Calculated properties

Pt2GeSn (space group Pmmn), (100) surface, 7.9 Å film; hybrid DFT (HSE06) (remark: doubtful: it includes the strain energy of another functional's geometry); surface energy σ 1.12 J/m^2
Ga5P2As2Sb (space group Cm); DFT (r2SCAN); mean P–neighbor distance (4 nearest neighbors) 2.390 angstrom
B$_{4}$Nb$_{2}$Sc (space group #71), (010) facet, 8.4 Å slab; HISS; calculated band gap 0.00 eV
Cs8S2TeSe (space group C2/m); DFT (r2SCAN); elastic-constant Debye temperature T$_{D}$ 103.6 K
Mg4AuCu (space group I422, tetragonal), neutral gold-site vacancy, 48 atoms per supercell, pure elements as reference; PET-MAD-S 1.6 (machine-learned potential); E$_{f}$ 2.03 eV
Ir$_{3}$Pt (space group #139); DFT (r2SCAN); lattice parameter along the a axis 3.861 angstrom; unit-cell edge length c 7.754 angstrom
CdF$_{6}$Zr (space group #225), $\mathrm{Cd_{Zr}}^{×}$, 32-atom host supercell; r2SCAN+D3(BJ); total magnetization of the cell 2 Bohr magnetons; max. atomic spin moment m$_{s}$ 0.322 Bohr magnetons
BFe$_{6}$Ge$_{2}$ (space group #189); WC; magnetic moment 1.38 μB per atom
Al$_{2}$Co$_{3}$Nb (space group #123), $\mathrm{Ga_{Al}}$, 1 in every 8 substituted; DFT (r2SCAN); density of states within about 0.4 eV of the Fermi energy 0.523 states/eV per atom
AlIr$_{2}$SbTa$_{2}$ (space group #122), (110) facet, 10.7 Å slab; DFT (LDA) (remark: doubtful: it includes the strain energy of another functional's geometry); surface energy σ 2.46 J/m^2
CdS$_{3}$Zn$_{2}$ (space group #44), (100) facet, 9.7 Å slab; r2SCAN+D4; calculated band gap 2.53 eV
InLaMgZn (space group #216), $\mathrm{Hg_{In}}$, 25% Hg doping; AM05; calculated energy gap between occupied and unoccupied states 0.000 eV
HfTe$_{4}$ (space group #15), $\mathrm{I_{Te}}$, 1 in every 24 substituted; DFT (r2SCAN); density of states within about 0.4 eV of the Fermi energy 0.219 states/eV per atom
CoAg (space group P3m1); DFT (r2SCAN); magnetic moment 0.93 μB per atom
BaSiSr (space group #216); r2SCAN+SOC (remark: doubtful); harmonic mean of the directional hole effective masses 0.656 m_0
HfNb3C2N2 (space group Cm); PET-MAD-S 1.6 (machine-learned potential); formation energy -1.13 eV atom⁻¹
Pb2SSe (space group P4/mmm); DFT (r2SCAN); lattice parameter along the a axis 4.301 angstrom; unit-cell edge length c 6.078 angstrom
TaMo2ReSe8 (space group Pmm2, orthorhombic), niobium incorporated on the molybdenum sublattice (site 2 of 2), substituted fraction x = 1/4; PBEsol+DMFT; largest long-lived d-shell local moment in the paramagnetic state 0.159 Bohr magnetons; largest instantaneous d-shell magnetic moment 1.766 Bohr magnetons
BeCu$_{4}$Ge$_{2}$Se$_{6}$Te$_{2}$Zn (space group #6); DFT (r2SCAN); mean Zn–neighbor distance (4 nearest neighbors) 2.503 angstrom; mean Be–neighbor distance (4 nearest neighbors) 2.354 angstrom
Cd$_{4}$HgS$_{3}$Te$_{2}$ (space group #8), $\mathrm{V_{Cd}}^{×}$ (next to 3 S and 1 Te), 30-atom host supercell; MS-PBEl (remark: doubtful: the moment doesn't fit the electron count, so bands are partly filled on this k-mesh); total magnetization of the cell 0.756 Bohr magnetons; max. atomic spin moment m$_{s}$ 0.063 Bohr magnetons
OTi$_{3}$Zn (space group #63); AM05; density of states within about 0.4 eV of the Fermi energy 0.745 states/eV per atom
Ge$_{3}$NiPt$_{5}$ (space group #8), $\mathrm{Pt_{Ge}}^{×}$ (next to 1 Ni and 8 Pt), 27-atom supercell, elemental reference states; DFT (r2SCAN); E$_{f}$ 1.61 eV
Pb$_{3}$Se$_{2}$Te (space group #10), (110) facet, 7.6 Å slab; hybrid DFT (HSE06); calculated smallest direct gap 1.345 eV
AgCu$_{2}$Mg (space group #139); DFT (LDA); density of states within about 0.2 eV of the Fermi energy 0.299 states/eV per atom; ⟨v$_{F}$⟩ 11.40 10⁵ m/s